Hole-type charge carriers in usovite (Al2MgCaBa2F14) was studied in HSE06 + SOC (remark: The holes are so heavy that they may hop rather than move in bands, which the calculation assumes), where its highest power factor normalised by the relaxation time at 300 K equals 7.5 ×10¹⁰ W/(m K² s), its highest power factor normalised by the relaxation time at 600 K equals 7.3 ×10¹⁰ W/(m K² s) and its highest power factor normalised by the relaxation time at 900 K equals 6.3 ×10¹⁰ W/(m K² s).